Calculated properties

ZrSi2O6 [No. 15], (001) facet, film 5.1 angstroms in thickness by HSE06 -> ionisation energy 8.23 eV